First-principles data

compound  space group  functional  calculated E<sub>g</sub> [eV]
MgZn<sub>3</sub>Se<sub>2</sub>TeS  Cm  r²SCAN-L  1.59